Calculations on trigonal SnSi3Ge4 (space group P3m1, No. 156) (0.5 GPa) with HSE06 (remark: without LO-TO splitting) yield a highest zone-center phonon frequency of 469 cm-1.
With PBEsol, we obtain for Bi2Ge2O7 (space group C2/m) (at 12 GPa) (remark: without LO-TO splitting) a highest zone-center phonon frequency of 850 cm-1.